First-principles data

Within HSE06, CePO4 (space group P21/c) is found to have a calculated energy gap of 4.64 eV.

Ca₂NiIrO₆ (space group C2/m) was studied in HSE06, where its calculated energy gap equals 1.72 eV.

Within HSE06, InCrBr4 (space group Cccm) is found to have a calculated energy gap of 0.00 eV.

Rb2GdYS4 (space group P-3m1) was studied in r2SCAN+rVV10, where its calculated energy gap equals 2.68 eV.

Within r2SCAN, SrReO₄F (space group C2/m) is found to have a calculated energy gap of 4.04 eV.

Mg3Ni3MnO8 (space group R-3m) was studied in HSE06, where its calculated energy gap equals 3.45 eV.

Within HSE06, NiAsTe (space group P21/c) is found to have a calculated energy gap of 0.00 eV.

Y₆As₂TeS₃ (space group C2/m) was studied in HSE06, where its calculated energy gap equals 0.00 eV.